DFT results

r²SCAN-D4/SMD//B3LYP-D4 gives the aqueous cleavage of the B-N bond of B(NH2)(OH)-NHB(NH2)2 (a cluster model of boron nitride) by water (3 further explicit waters, in pure water, associative path) (remark: this method missed its lab check) a Gibbs free energy change from the separated reactants to the fourth intermediate (an adduct) at 25 °C of 20.4 kJ/mol, a G(TS5, B–N cleavage) − G(separated reactants) at 25 °C of 32.6 kJ/mol and a Gibbs free energy of the product complex relative to the separated reactants at 25 °C of -16.1 kJ/mol.

ωB97M-V/C-PCM//B3LYP-D4 predicts that the reaction of GeF3-NH2 (a model cluster for the oxidized germanium nitride surface) with H2O2 in water that breaks the Ge–N bond without O–O cleavage (3 additional explicit water molecules, 1 M etchant, associative mechanism) (remark: this method missed its lab check) has a Gibbs free energy change from the separated reactants to the fourth intermediate (an adduct) at 25 °C of -67.6 kJ/mol, a relative Gibbs free energy of TS5 vs. separated reactants (Ge–N cleavage with H transfer, 25 °C) of 19.5 kJ/mol and a Gibbs free energy of the product complex relative to the separated reactants at 25 °C of -67.5 kJ/mol.